DFT results

When a surface N atom (bonded to 2 Si, and to C of the adsorbate; 0.3 Å below the adsorbate-free surface's top heavy atom; one of 2 alike) beside reacted hexafluoroacetylacetone (enol) (split into C5HF6O2 (on N and Si) and H (on N)) on bare β-Si3N4(0001) (coverage 0.67 per nm²) is calculated with HSE06 ΔSCF on r²SCAN+rVV10 geometries (remark: its lab check passed, but had no case like this; the surface is metastable, as it has a lower form; other products may be lower), the BE(N 1s) relative to E_vac of the surface prior to adsorption (single-line experimental calibration) is 403.31 eV and the N 1s core-level shift with respect to the substrate line is 0.65 eV.